Simulation summary

Ga2O3(0001) (corundum structure)–Pt(111) interface by r2SCAN+rVV10 with HSE06 band edges -> electron barrier 2.70 eV [measured: Pt on Ga2O3 (β): Schottky barrier for electrons 1.04 eV (single crystal, (-201) face, 298 K, Pt/Au contact on bulk substrate, ideality factor 1.28, current-voltage)]
ZrRh3/InAlP2(001) contact by r2SCAN with HSE06 band edges (remark: this method failed its lab check) -> electron barrier 0.99 eV, hole barrier 1.25 eV
Ru(0001) deposited on Bi2MgO6(101) by r2SCAN+rVV10 -> shortest distance across 1.99 Å, interface dipole -1.69 eV
CuAu(101) on IrO2(101) (rutile structure) by r2SCAN+rVV10 -> work of separation 1.80 J/m², work of adhesion (at most twice the metal's surface energy) 1.80 J/m², contact angle 74 degrees, spacing 1.69 Å